DFT results

[r2SCAN on HSE06 geometries] ferroelectric orthorhombic hafnium oxide, pair made of F replacing O and Si replacing Hf, charge 0, spin 1/2, on the O site with 3 Hf at a mean 2.10 Å, about C1 symmetry, nucleus: O with 3 Hf at 2.06 to 2.11 Å, 3.0 Å from the atom with the most spin (remark: this charge is never the stable one; the electron may be partly the host's own; in a test radical the isotropic part was over 25% off the all-electron value): isotropic ¹⁷O hyperfine coupling a = -31.7 MHz, axial ¹⁷O hyperfine coupling b (A∥ = a + 2b) = -3.85 MHz
[DD-PBE0 on HSE06 geometries] cubic yttrium oxide (Ia-3), Bi replacing Y, charge -1, spin 1/2, on the Y site with 6 O at a mean 2.28 Å, about C3 symmetry, nucleus: O with 4 Y at 2.25 to 2.33 Å, 4.44 Å from the atom with the most spin, mean of 3 alike (remark: this charge is never the stable one): isotropic ¹⁷O hyperfine coupling a = -0.84 MHz, axial ¹⁷O hyperfine coupling b (A∥ = a + 2b) = -0.23 MHz, quadrupole coupling eQVzz/h of ¹⁷O = -0.80 MHz, net spin on the atom (in its Voronoi cell) = 0.002 electrons